DFT results

compound  symmetry  system  theory  result
CaRuNiSi2  #119  -  r2SCAN  a-axis lattice constant 3.973 Å; c lattice constant 10.07 Å
Sn3PtS7Te  R3m  Nb substituting for Pt, 1 in 4  r2SCAN  a-axis lattice constant 7.583 Å; c lattice constant 17.73 Å; ⟨dNN⟩ (dopant site, 6-fold coordination) 2.510 Å; ΔV_atom/V_atom 0.325 %
Y5SbBi4  #71  -  r2SCAN  a-axis lattice constant 4.455 Å; lattice parameter b 6.300 Å; c lattice constant 22.27 Å; ρ_calc 7.451 g/cm^3; mean nearest-neighbor separation 3.139 Å; minimum interatomic distance 3.115 Å
Cd5HgSe6  #8  point defect Al_Cd (site 4 of 5), substituted fraction x = 1/15  r2SCAN  a-axis lattice constant 16.05 Å; lattice parameter b 4.335 Å; c lattice constant 10.36 Å; ⟨dNN⟩ (dopant site, 4-fold coordination) 2.435 Å; ΔV_atom/V_atom -0.266 %